one-shot HSE06 on r2SCAN+rVV10 orbitals and geometries gives a freestanding (112)-oriented tetragonal HfO2 (P42/nmc) thin film with a thickness of 8 cation layers (Miller indices referred to a 3.6 × 3.6 × 5.2 Å cell, 4 H2O adsorbed per 36 Å² surface cell on each side) (remark: not checked against measurements; it may have no barrier to the lower form; some molecules are loosely bound and turn easily; sensitive to the arrangement of H; only metastable; the k-mesh can miss a band edge) an energy from the valence band maximum to the vacuum level (average of both surfaces) of 7.12 eV, an electron affinity χ (two-surface average) of 0.59 eV and a computed energy band gap (counting any surface states) of 6.53 eV.

transition-state theory on HSE06-D3(BJ)//r2SCAN+rVV10 predicts that the reaction O-H* + Hf(NMe2)4 → O-Hf(NMe2)3* + HNMe2 (Hf(NMe2)4 = tetrakis(dimethylamido)hafnium) at a full inhibitor layer of butylphosphonic acid (bound by BuPO3H2 + OH* → PC4H10O3* + H2O; 4.7 per nm²), less one molecule per cell, on amorphous Ta2O5 with 4.7 OH/nm² (cell footprint 1.27 nm², gas pressure set to 10 Pa) (remark: not checked against measurements; a lower path may exist; from a constrained structure, not a true saddle; one patch of a glass that a learned potential made; the reference layer relaxed to a lower form; the slab has a lower form; with estimated vibrations) has a decadic logarithm of the rate coefficient in s⁻¹ for reaction out of the adsorbed state at 250 °C of -36.7.

CCSD(T)//ωB97X-D3(BJ) predicts that the dissociation of gaseous WH into W and H atoms (remark: not checked against measurements; a ground state's spin is unsure) has a BDE at 0 K of 2.81 eV.

DD-r2SCAN predicts that C_{N} in beta-Si3N4 (N sublattice position coordinated by 3 Si atoms, mean separation 1.73 Å, total spin magnetization 1 μB (charge state 0), 0 μB (charge state -1), metastable state of the -1 defect) (remark: such values missed their lab check) has a Franck–Condon relaxation energy in charge state 0 after a vertical transition from charge state -1 of 0.87 eV, a Huang–Rhys S of the final charge state 0 after a vertical transition at the geometry of charge state -1 of 10, an effective harmonic phonon energy of the q = 0 potential energy curve in the 0/-1 configuration coordinate diagram of 75 meV, a Franck–Condon relaxation energy in charge state -1 after a vertical transition from charge state 0 of 0.90 eV, a Huang–Rhys S of the final charge state -1 after a vertical transition at the geometry of charge state 0 of 10 and an effective harmonic phonon energy of the q = -1 potential energy curve in the 0/-1 configuration coordinate diagram of 80 meV.

ωB97M-V//ωB97X-D3(BJ) predicts that the gas-phase dissociation Ru(CO)3(NMe3) → Ru(CO)2(NMe3) + CO (remark: not checked against measurements) has a BDE at 0 K of 1.54 eV.

ωB97X-D3(BJ) gives gaseous CaF2⁻ (doublet, anion of: calcium difluoride) a Hirshfeld atomic charge of Ca of 0.04 e, a charge on each fluorine atom by Hirshfeld partitioning of -0.52 e, a Hirshfeld N_α − N_β for the Ca atom of 0.98 and a Hirshfeld spin population ρ_spin of each F of 0.01.

r2SCAN+rVV10 gives one Cu atom on substrate-free monolayer 1H-MoS2 with a Mo-centred vacancy including three of its first-shell S atoms (cut from the top face) (remark: this method missed its lab check) a binding energy at the global-minimum site with respect to the free atom, positive if bound of 4.25 eV, an energy at the most stable site relative to bulk Cu of -0.12 eV and an energy at the most stable site relative to an adatom on the pristine sheet of -2.47 eV.

rev-vdW-DF2//r2SCAN+rVV10 gives the reaction HF(g) → HF(surface, split or whole) on initially bare (110)-oriented GaAs after a surface uptake of 2.2 × 10¹⁴ HF/cm² (simulation cell with a 1.35 nm² cross-section parallel to the surface) (remark: r2SCAN+rVV10 missed its lab check on metals) a coverage-averaged reaction energy, 0 → this coverage of -0.83 eV and a mean energy of reaction for raising the coverage from 0.7 per nm² to this value of -0.87 eV.

PBEsol + Landauer transport gives interstitial N at the (211) twin boundary in θ-CuAl2 (solute concentration per unit boundary area: 2.71 nm⁻²) (remark: the same calculation in r2SCAN missed its lab check on pure metals' clean boundaries; may include another fault beside the boundary; may not be converged) a solute-induced increase in specific grain boundary resistance of 0.112 fΩ m², a specific resistance of 0.979 fΩ m², a mean reflection coefficient for electrons of 49.2 % and a Landauer conductance per unit area of 0.5020 ×10¹⁵ S/m².

rev-vdW-DF2//r2SCAN+rVV10 predicts that bis(cyclopentadienyl)ruthenium adsorbed on Si(100)-(2×1):H with one H per dimer atom (cell footprint 1.18 nm²) (remark: not checked against measurements) has a molecular E_ads, negative for exothermic adsorption of -0.53 eV.

HSE06 on r2SCAN geometries gives an O atom (bonded to 1 In, 1 Ga and 1 Zn at 1.82 to 2.18 Å) in amorphous InGaZnO4 with a low mass density of 5.53 g cm⁻³ (defect-free, melt-quenched sample 8) (remark: such values missed their lab check; a learned potential made the glass) a ¹⁷O C_Q of 4.65 MHz.

HSE06 on r2SCAN+rVV10 geometries predicts that Al-doped polar orthorhombic (Pca2_1) HfO2 with Al on 6.25% of cation sites, compensating vacancies on 1.56% and uncompensated vacancies on 1.56% of the O sites (no applied stress, one quasirandom Hf30Al2O62 supercell, single-domain homogeneous reversal by way of the T phase (P4_2/nmc)) (remark: not checked against measurements; the tetragonal structure is distorted) has a barrier height for polarization switching of 74.2 meV per formula unit.

r2SCAN-D4/SMD//B3LYP-D4 predicts that In–O bond cleavage in InF2(H2O)-OIn(OH)2(H2O) (a cluster model of In2O3) by HCl in aqueous solution (3 additional explicit water molecules, 1 M preassociated etchant, incoming ligand binds to the metal first) (remark: this method missed its lab check; includes the metal's uptake of water; the metal may hold too few waters; forms with a further bridge, which can be much lower, were left out) has a G_rel of the reactant complex (RC) at 25 °C, with the infinitely separated reactants set to zero of -118.5 kJ/mol, a G(TS1) − G(separated reactants) for In–Cl formation at 25 °C of -71.8 kJ/mol, a Gibbs free energy of the intermediate (bond intact, new non-water ligand on the metal) relative to the separated reactants at 25 °C of -128.1 kJ/mol, a G(TS2) − G(separated reactants) for the In–O bond-breaking step at 25 °C of -80.9 kJ/mol and a G(product complex) − G(separated reactants) at 25 °C of -88.7 kJ/mol.

optB86b-vdW gives a parallel H-MoTe2 bilayer switching from AbA BcB to AbA CaC stacking by interlayer sliding (anion sites in capitals, lowest plane first, at a biaxial strain of +1%) (remark: not checked against measurements; sensitive to the choice of valence shells) an energy per unit length of a shear soliton (FK model) of 0.898 eV/nm, a tensile domain wall energy (Frenkel-Kontorova model) of 1.446 eV/nm and a tensile domain-wall width w from the Frenkel-Kontorova (FK) model of 5.04 nm.

DFT (PBEsol) predicts that Ti-Si divacancy in TiSi2 in Cmcm (remark: not checked against measurements) has a binding energy of the complex (Si vacancy and Ti vacancy, energy cost of separating the pair) of -0.20 eV.

r2SCAN meta-GGA gives S_Si at the Σ3 (111)[1-10] STGB in fluorite-structured NiSi2 (solute at the most compressed Si site of the GB, 1 atom per 0.88 nm²) (remark: not checked against measurements; the solute relaxes over 1 Å off that site) a segregation energy E_seg (zero: solute substituting in bulk NiSi2, negative: bound) of -0.25 eV.

HSE06 on r2SCAN geometries predicts that a Zn atom (neighbours O at 1.90, 1.90 and 2.07 Å; nearest metal In at 2.89 Å; 2.14 Å from the defect) at an O vacancy (charge +1; the missing O was bonded to 1 In, 1 Ga and 1 Zn; nearest metals In at 1.5 Å, Zn at 2.1 Å, Zn at 2.8 Å, Ga at 3.2 Å and Ga at 3.4 Å) in non-crystalline In–Ga–Zn oxide with [In]:[Ga]:[Zn] = 4:2:3 (remark: not checked against measurements; a learned potential made the glass; the isotropic part lacks core polarization; this form is never the stable one in HSE06) has a Fermi contact term a_iso for ⁶⁷Zn of 53.9 MHz, a smallest-magnitude ⁶⁷Zn A-tensor principal component of 48.3 MHz, a ⁶⁷Zn hyperfine tensor eigenvalue of second-largest magnitude of 50.8 MHz and a ⁶⁷Zn hyperfine tensor eigenvalue of greatest magnitude of 62.6 MHz.

ωB97M(2)//PBE0-D3(BJ) gives the gas-phase reaction Zr(iPr)Cl3 → ZrCl3 + iPr (remark: not checked against measurements) a reaction enthalpy for bond cleavage at 298 K of 263.1 kJ/mol.

PBEsol on r2SCAN geometries predicts that the model's only O atom bonded to three Hf and two Ru in the amorphous HfO2 in a stack of Ru/a-HfO2/Ru junction with (0001)-oriented electrodes (remark: atoms' shifts narrowly missed their lab check; one small model of the interface; the stack has a lower, rebuilt form; the shift's zero is unsure by a few tenths of an eV) has an initial-state O 1s binding-energy shift (relative to the mean line 3 to 5.5 Å from the metal in the amorphous HfO2) of 1.29 eV.

LAK on r2SCAN geometries gives a Ga atom (neighbours O at 1.85, 1.88, 1.91, 1.97 and 2.02 Å; nearest metal Ga at 2.84 Å; 5.26 Å from the defect) at an O vacancy (charge +1; the missing O was bonded to 3 Ga; nearest metals Ga at 1.8 Å, Ga at 2.1 Å, Ga at 3.0 Å, Ga at 3.2 Å and Ga at 3.3 Å) in amorphous-phase Ga2O3 (remark: a learned potential made the glass; this form is never the stable one in HSE06) a s contribution to the local spin moment in the PAW sphere of 0.001 electrons, an α minus β p-electron population in the atom's PAW sphere of 0.002 electrons and an on-site d spin population (PAW sphere) of 0.001 electrons.

LAK ΔSCF on r2SCAN geometries gives amorphous In-Ga-Zn oxide (In:Ga:Zn = 1:1:4) (defect-free) (remark: such values missed their lab check; a learned potential made the glass) a change in the mean binding-energy difference O 1s less Ga 2p (relative to crystalline β-Ga2O3, mean over 4 quenched samples) of -0.26 eV, a change in the mean binding-energy difference O 1s less Ga 2p (relative to crystalline β-Ga2O3, lowest of 4 quenched samples) of -0.44 eV, a change in the mean binding-energy difference O 1s less Ga 2p (relative to crystalline β-Ga2O3, highest of 4 quenched samples) of -0.16 eV, a 1σ dispersion over 4 quenched configurations of the change in the site-averaged BE difference, O 1s minus Ga 2p of 0.13 eV, a change in the mean binding-energy difference O 1s less In 3d (relative to crystalline In2O3, mean over 4 quenched samples) of 0.13 eV and a change in the mean binding-energy difference O 1s less In 3d (relative to crystalline In2O3, lowest of 4 quenched samples) of 0.03 eV.

r2SCAN meta-GGA predicts that an O atom (bonded to 1 In and 2 Ga; 3.96 Å from the defect) at interstitial H (charge -1; as a hydroxyl; nearest metals Ga at 2.3 Å, Ga at 2.5 Å, In at 2.7 Å, Ga at 2.9 Å and In at 3.1 Å) in amorphous indium gallium oxide with an atomic In:Ga ratio of 1:2 (remark: such values missed their lab check; a learned potential made the glass; metals trap two of the electrons, and in HSE06 such forms are almost never as stable as charge +1) has a ¹⁷O C_Q of 5.58 MHz and an EFG asymmetry parameter η of 0.59.

PBE0-D3(BJ)//ωB97X-D3(BJ) gives the gas-phase dissociation GaMe2(dmae) → GaMe2 + dmae (dmae: 2-dimethylaminoethoxo) (remark: not checked against measurements) a BDE at 0 K of 4.44 eV.

DFT (PBEsol) gives C at the (21-31) twin boundary in hcp Ru (one solute per 0.93 nm² of boundary area) (remark: only its sign in r2SCAN was checked against measurements) a solute-induced change in the work of separation per solute atom in the Rice-Wang model, lowest-energy site on either fracture surface (negative = embrittling) of -0.49 eV.

rev-vdW-DF2//r2SCAN+rVV10 gives the reaction MoO2(acac)2 → MoO(acac)2* + O* (MoO2(acac)2 = bis(acetylacetonato)dioxomolybdenum) on bare molybdenum(110) (cell footprint 1.54 nm²) (remark: r2SCAN+rVV10 missed its lab check on barriers; a higher saddle may lie on the way; a lower path may exist; an unconfirmed saddle; other bonds change too) a ΔE_TS (vs. separated reactants) of -5.70 eV and a largest E_a from a path minimum of 0.00 eV.

r2SCAN+rVV10 gives SiMe4 adsorbed on AlN(0001), with NH2 on three in four of the top Al atoms and NH3 on the rest (associative (non-dissociative) adsorption at 1.00 nm⁻²) (remark: not checked against measurements; the slab has an unscreened polarization field) a ΔE_ads (negative means binding) of -0.35 eV.

HSE06 on r2SCAN geometries gives an In atom (neighbours O at 2.05, 2.13, 2.19 and 2.20 Å; H at 1.88 Å; nearest metal In at 3.32 Å; 1.88 Å from the defect) at an O vacancy holding one H (charge +1; as H on metal; the missing O was bonded to 3 In; nearest metals In at 2.2 Å, In at 2.2 Å, In at 2.3 Å, In at 3.8 Å and In at 3.8 Å) in amorphous-phase In2O3 (remark: such values missed their lab check, which had only other elements; a learned potential made the glass) a ¹¹⁵In quadrupolar coupling constant C_Q of -201 MHz and an EFG asymmetry parameter η of 0.22.

r2SCAN meta-GGA predicts that a freestanding 1.21 nm thick membrane with (110) surface orientation, made of Rh in Fm-3m, #225 (9-atomic-layer-thick film) (remark: magnetic here, unlike the bulk, perhaps spuriously; functionals differ widely on its moments) has a maximum atomic magnetic moment of 0.78 μ_B, a minimum local magnetic moment (negative if antiparallel to the largest) of -0.05 μ_B and a Σμ_i over all atoms in the 9-atom cell of 2.40 μ_B.

DFT (PBEsol) predicts that Ti(ads) on the FeB-type TiSi(110) surface (Si termination) (surface atoms repositioned to the most stable arrangement identified in the cell of the ideal termination) (remark: the same calculation in r2SCAN missed its lab check on pure metals' adatoms; its lowest form is Ti on Si's site plus Si adatom; a lower path may exist; uses lower magnetic states in which it wasn't relaxed; this form of the face wouldn't be stable in equilibrium) has a migration barrier perpendicular to [001] of 2.15 eV, a Q_⊥ (E_f + E_m) for diffusion perpendicular to [001], stoichiometric crystal at 300 °C of 3.17 eV and an energy barrier for migration transverse to [001] from the lowest metastable minimum on the path of 1.90 eV.

r2SCAN meta-GGA predicts that a threefold-coordinated Si atom with one dangling bond and three C neighbours, near the interface between Al2O3 and 4H-SiC(0001) (0.9 Å from the Al2O3/4H-SiC(0001) Si-face interface (interface 1), on the 4H-SiC side) (remark: one site in one model; the same calculation in HSE06 failed its lab check) has a (+1/0) charge transition level above the VBM of 4H-SiC of 1.13 eV and a (0/-1) charge transition level above the VBM of 4H-SiC of 2.14 eV.

PBE0-D3(BJ)/SMD//B3LYP-D4 predicts that the Si-O bond-breaking step in wet etching of low-k SiCOH (modeled by the Si(CH3)2(OH)-OH cluster) by HF in water (plus 3 explicit H2O, etchant conc. 1 M, proceeding associatively) (remark: this method missed its lab check) has a ΔG‡ at 25 °C (maximum rise in G from the reactants or any prior minimum) of 86.7 kJ/mol and a lg(k/s⁻¹) per bond from Eyring theory at 25 °C and c(etchant) = 1 mol/L of -2.4.

HSE06 on r2SCAN geometries gives an O atom (bonded to 3 In and 1 Zn; to 3 In without the defect; 3.38 Å from the defect) at interstitial H (charge -1; as a hydroxyl; nearest metals In at 2.6 Å, Ga at 2.7 Å, In at 2.8 Å, In at 2.9 Å and In at 2.9 Å) in non-crystalline In–Ga–Zn oxide with [In]:[Ga]:[Zn] = 2:2:1 (remark: such values missed their lab check; a learned potential made the glass; the structure isn't a minimum in HSE06; metals trap two of the electrons, and in HSE06 such forms are almost never as stable as charge +1; includes a lasting rearrangement of the glass) a ¹⁷O C_Q of -2.54 MHz.